Simulation summary

| Compound | Space group | System | Method | Result |
|---|---|---|---|---|
| tetragonal Sc₄FeAl₃ | P4/mmm | - | DFT (PBEsol) | mean density of states in a window of roughly ±0.2 eV centred on EF 0.364 states/eV per atom; G_Hill 53.52 GPa; E_Hill 134.4 GPa; C11 153.8 GPa; C12 57.02 GPa; C13 76.53 GPa |
| monoclinic K₂N₂F | C2/m | - | rMS-RPBEl | mean density of states in a window of roughly ±0.2 eV centred on EF 0.465 states/eV per atom |
| orthorhombic Ni₅Si | Cmmm | - | DFT (PBEsol) | mean density of states in a window of roughly ±0.2 eV centred on EF 1.197 states/eV per atom; spin polarization near the Fermi level -18.60 %; G_Hill 92.30 GPa; E_Hill 245.0 GPa; max. atomic spin moment ms 0.123 μ_B; νH 0.327 |
| hcp elemental tin | P6₃/mmc | (0001) surface plane, film 16.0 angstroms in thickness | LDA+SOC | mean density of states in a window of roughly ±0.2 eV centred on EF 0.575 states/eV per atom |
| trigonal Pd₂Ni₂AgIn₅ | P3m1 | (112̄0) surface plane, film 8.8 angstroms in thickness | r2SCAN+rVV10 | mean density of states in a window of roughly ±0.2 eV centred on EF 0.528 states/eV per atom |
| monoclinic ScPdAu₄ | C2/m | (010) surface plane, film 8.6 angstroms in thickness | v2-sregTM | mean density of states in a window of roughly ±0.2 eV centred on EF 0.516 states/eV per atom |
| cubic LaScGa₂ | Fm3̄m | - | DFT (PBEsol) | mean density of states in a window of roughly ±0.2 eV centred on EF 0.520 states/eV per atom; ⟨vF⟩ 4.369 10⁵ m/s; G_Hill 39.81 GPa; E_Hill 100.3 GPa; C11 95.96 GPa; C12 56.52 GPa |
| TaMn5Al4 | P4/mmm | - | DFT (PBEsol) | mean density of states in a window of roughly ±0.2 eV centred on EF 0.849 states/eV per atom; spin polarization near the Fermi level -77.52 %; G_Hill 74.81 GPa; E_Hill 196.6 GPa; C11 236.4 GPa; C12 170.0 GPa |
| Ti5Te | Cmmm | (100) surface, 8.1 Å film | WC | mean density of states in a window of roughly ±0.2 eV centred on EF 1.583 states/eV per atom |
| tetragonal Sc₅CoAg₄ | P4/mmm | (110) surface plane, film 6.9 angstroms in thickness | r2SCAN+rVV10 | mean density of states in a window of roughly ±0.2 eV centred on EF 0.871 states/eV per atom; max. atomic spin moment ms 1.355 μ_B |
| CaZnSn | - | thin film exposing the (001) face, thickness ≈ 8 Å, indices referred to the ordered cell, La substituted for the outermost Ca | r2SCAN meta-GGA | mean density of states in a window of roughly ±0.2 eV centred on EF 0.244 states/eV per atom |
| orthorhombic Sr₂IrO₃ | Immm | (100) surface plane, film 7.3 angstroms in thickness | r2SCAN+D3(BJ) | mean density of states in a window of roughly ±0.2 eV centred on EF 0.403 states/eV per atom |